DFT results

Crystal; Symmetry; Method; Excess of the minimum direct energy gap over E_g (DFT, TASK functional) [eV]
melilite-type ZnBa2Ge2O7; -; TASK; 0.21
Sc2Cu2Ba4O9; Fmmm; TASK; 0.05